Simulation summary

1. Sn6As2P3S(001) in Cmmm: r2SCAN meta-GGA surface energy 0.40 J/m²
2. rock-salt PbTe in Fm-3m, (210) surface: r²SCAN+rVV10 surface energy 0.43 J/m²
3. AlNb12SiSb2(201) in Fm-3: GGA-PBEsol surface energy 2.25 J/m²
4. praseodymium rhodium silicide (PrRh2Si2) in I4/mmm, (104) surface: r2SCAN meta-GGA surface energy 1.60 J/m²
5. Nb6SnBi in Pm-3, (110) surface: GGA-PBEsol surface energy 2.12 J/m²
6. niobium metal(321): r2SCAN meta-GGA surface energy 2.42 J/m²; vs measured: Nb (Im-3m): mean surface energy 2.1 J/m² (high temperature, near melting point)
7. rock-salt tin monotelluride(100): r²SCAN+rVV10 surface energy 0.34 J/m²